Q: What does SG4 give for a neutral Ge antisite on the Mg site (Ge_Mg) in trigonal Al3 Cu1 Ge2 Mg3 (#157) (simulation box of 27 atoms)?
A: The density of electronic states g(E) within roughly 0.4 eV on either side of the Fermi level is 0.275 states/eV per atom.

Q: What does rVV10 give for a free-standing 2D crystal of monoclinic Br6 Ca1 Sn2 (#12) (3 ML)?
A: The ionisation energy is 6.54 eV.

Q: What does HISS give for rhombohedral As3 La8 P1 Se4 (#166)?
A: The density of electronic states g(E) within roughly 0.4 eV on either side of the Fermi level is 0.327 states/eV per atom.

Q: What does DFT-PBEsol give for Ga substituting for Si (next to 4 Hf, 2 Si and 3 Zr) in HfZrSi2 (Amm2) (1 in 12)?
A: The ΔE_sub is 0.42 eV.